Calculated properties

Calculations on Au2In (#62) with PBEsol yield an energy of formation of -0.17 eV per atom.
With SCAN, we obtain for Li2SrGeS3Se (Cm) (remark: doubtful: it includes the strain energy of another functional's geometry) an energy of formation of -1.42 eV per atom.
With HSE06, we obtain for PbCu3Te2Se2 (#42) an energy of formation of -0.21 eV per atom.
With PBEsol, we obtain for In7Bi3As2Sb2 (#160) an energy of formation of -0.02 eV per atom.
With r²SCAN, we obtain for Y3HfO (#221) an energy of formation of -1.13 eV per atom.
With HSE06, we obtain for Ti2NiSi2 (#127) an energy of formation of -0.79 eV per atom.
With r²SCAN+rVV10, we obtain for WMoSe4 (#35) an energy of formation of -0.67 eV per atom.
Experiment gives WSnO4 (phase not stated) a formation enthalpy of -1163 kJ/mol (298 K). With optB86b-vdW, we obtain for WSnO4 (P213) (remark: doubtful: it includes the strain energy of another functional's geometry) an energy of formation of -2.00 eV per atom.
Calculations on Cd5ZnS2Te4 (#156) with PET-MAD-S 1.6 (machine-learned potential) yield an energy of formation of -0.63 eV per atom.
With r²SCAN, we obtain for CrCdO2 (#166) an energy of formation of -1.73 eV per atom.
With HSE06, we obtain for LuMg2La (#225) (remark: doubtful: it includes the strain energy of another functional's geometry) an energy of formation of -0.14 eV per atom.
Calculations on Hf3Pb (#63) with HSE06 (remark: doubtful: it includes the strain energy of another functional's geometry) yield an energy of formation of -0.04 eV per atom.
Calculations on Ba4GaTaO8 (#65) with MACE-MPA-0 (machine-learned potential) yield an energy of formation of -2.83 eV per atom.
Calculations on CaCoIn (Pnma) with r²SCAN+rVV10 (remark: doubtful: a missing or small moment may come from starting with too little spin, or none) yield an energy of formation of 0.04 eV per atom.
With SevenNet-l3i5 (machine-learned potential), we obtain for Fe2Ru4InGa (#123) an energy of formation of 0.00 eV per atom.
Calculations on TaF3Cl (Pm-3m) with LDA yield an energy of formation of -2.42 eV per atom.